First-principles data

At the PET-MAD-S 1.6 (machine-learned potential) level, Sn2PbCs2Te4 (C2/m, monoclinic) shows a volume of 40.6 Å³ per atom.
At the r2SCAN level, a Pb_Ga center in Al2GaSb3 (P2, monoclinic) (1 of 4 replaced) shows a lattice constant a of 6.230 Å, a lattice constant b of 6.230 Å, a lattice constant c of 9.835 Å, a mean distance from the doped site to its 4 nearest neighbours of 2.943 Å and a change in volume per atom of 3.147 %.